PBEsol run on Y3NiGa3Si2 (P-62m), (10-10) surface, 5.9 Å film finished: specific surface energy = 1.28 J/m2
r2SCAN run on (311)-oriented BaBi₃ surface (Pm-3m, no. 221), 4.6-Å-thick slab finished: specific surface energy = 0.36 J/m2
PET-OMat-S (machine-learned potential) run on LaGa3 (C2/m), (001) surface, 13.9 Å film finished: specific surface energy = 0.85 J/m2
PBEsol run on (101)-oriented ordered NbW₀.₈Mo₀.₂ surface (P4/mmm, no. 123), 6.3-Å-thick slab finished: specific surface energy = 3.56 J/m2
MACE-MPA-0 (machine-learned potential) run on (010)-oriented SrCa₃Zn surface (Cm, no. 8), 4.1-Å-thick slab finished: specific surface energy = 0.44 J/m2
PBEsol run on BaFeP (P4/nmm), (100) surface, 13.3 Å film finished: specific surface energy = 1.09 J/m2
r2SCAN run on (110)-oriented TiAgCuAl surface (P4mm, no. 99), 4.0-Å-thick slab finished: specific surface energy = 1.59 J/m2
PBEsol run on Ta2W2Mo (R-3m), (11-20) surface, 9.0 Å film finished: specific surface energy = 3.12 J/m2
PET-OMat-S (machine-learned potential) run on (110)-oriented VW₂GeSi₅ surface (I4mm, no. 107), 9.0-Å-thick slab finished: specific surface energy = 1.92 J/m2
r2SCAN run on ZrPtGa2 (Pnma), (001) surface, 4.9 Å film finished: specific surface energy = 1.65 J/m2
PET-MAD-S 1.6 (machine-learned potential) run on (110)-oriented Sc₄AuSe₃ surface (P2/c, no. 13), 9.8-Å-thick slab finished: specific surface energy = 1.07 J/m2
r2SCAN run on (110)-oriented TaCo₄Al₅ surface (P4/mmm, no. 123), 6.0-Å-thick slab finished: specific surface energy = 2.45 J/m2
r²SCAN+SOC run on (100)-oriented ZrAu₂Al₂ surface (P4/nmm, no. 129), 6.1-Å-thick slab (remark: doubtful: it includes the strain energy of another functional's geometry) finished: specific surface energy = 1.50 J/m2
MACE-MPA-0 (machine-learned potential) run on (110)-oriented BaSr₂CrF₈ surface (P-1, no. 2), 3.5-Å-thick slab finished: specific surface energy = 0.32 J/m2
HSE06 run on BaNiSn (P213), (001) surface, 10.3 Å film (remark: doubtful: it includes the strain energy of another functional's geometry) finished: specific surface energy = 0.79 J/m2
PET-OMat-S (machine-learned potential) run on (110)-oriented Ir₈Cu surface (I4/mmm, no. 139), 11.4-Å-thick slab finished: specific surface energy = 2.79 J/m2
r²SCAN+SOC run on (11-20)-oriented Nb₂WCN₂ surface (P-6m2, no. 187), 8.8-Å-thick slab (remark: doubtful: it includes the strain energy of another functional's geometry) finished: specific surface energy = 2.88 J/m2
PBEsol run on (100)-oriented HfPtNiZn surface (I-4m2, no. 119), 5.9-Å-thick slab finished: specific surface energy = 2.02 J/m2
LDA run on Mo4AlS8 (I-4m2), (001) surface, 14.5 Å film (remark: doubtful: it includes the strain energy of another functional's geometry) finished: specific surface energy = 0.69 J/m2
r²SCAN+D3(BJ)-ATM run on MgSc2SnO6 (P-3m1), (10-10) surface, 11.6 Å film finished: specific surface energy = 0.94 J/m2
PBEsol run on (101)-oriented BaAl₂Te₄ surface (P4/nbm, no. 125), 7.8-Å-thick slab finished: specific surface energy = 0.50 J/m2
r²SCAN+SOC run on (101)-oriented Ti₃Mo₂Zn surface (P4/mmm, no. 123), 9.0-Å-thick slab (remark: doubtful: it includes the strain energy of another functional's geometry) finished: specific surface energy = 2.37 J/m2
HSE06 run on LiSb3O4Cl2 (Amm2), (110) surface, 5.6 Å film (remark: doubtful: the cell's symmetry or starting geometry may have kept it from a lower structure) finished: specific surface energy = 0.33 J/m2
r2SCAN run on (10-10)-oriented RuRh₂Pd surface (R-3m, no. 166), 7.7-Å-thick slab finished: specific surface energy = 2.50 J/m2